First-principles data

According to r2SCAN meta-GGA, tetragonal RhPt (110) (P4/nmm, no. 129) (7.7 Å film) has a surface energy of 2.38 J/m2.

According to r2SCAN meta-GGA, tetragonal ordered Hf0.5Ti0.5N (001) (I4_1/amd, no. 141) (8.7 Å film) has a density of states within about 0.2 eV of the Fermi level of 0.437 states/eV per atom.

At the DFT (PBEsol) level, a (001) film of ZrMnGe (about 14 Å thick (on the ordered crystal's own axes)) shows a lattice constant a of 3.750 Å, a mean distance to the nearest neighbour of 2.548 Å and a height between the outermost atoms of 10.64 Å.

According to PBEsol+DMFT, a Mo_{Al} center (12-fold site) in ε-Fe5Al8 (1 in 16) has a largest lasting moment of a d shell in the paramagnet of 1.254 μB and a largest instantaneous moment of a d shell of 2.020 μB.

At the r2SCAN meta-GGA level, Pt3Cu4 (I4/mmm) shows an energy of formation of -0.12 eV/atom.

According to WC, tetragonal MoSiGe (I4mm, no. 107) has a density of states within about 0.4 eV of the Fermi level of 0.178 states/eV per atom.

According to r²SCAN+SOC, a neutral v_{La} center (site 1 of 5) in tetragonal MgLa12In3 (P4/mmm, no. 123) (32-atom cell, from the pure elements) (remark: doubtful: it includes the strain energy of another functional's geometry) has a defect formation energy of 0.84 eV.

According to HSE06 hybrid DFT, the (001) surface of LaAlGe2 (Cmcm) (4.7 Å film) has a theoretical band gap of 0.00 eV.